First-principles data

Calculations on GaAlLi2Se4 (space group P-42m, #111) with MS-B86bl (remark: doubtful: it includes the strain energy of another functional's geometry) yield an enthalpy of mixing ΔH_mix from the P-4m2 end members LiGaSe2 and LiAlSe2 of 0.478 meV atom⁻¹.
With DFT (r2SCAN), we obtain for Ga3AlLi4Se8 (space group I-4m2, #119) an enthalpy of mixing ΔH_mix from the P-4m2 end members LiGaSe2 and LiAlSe2 of 0.418 meV atom⁻¹.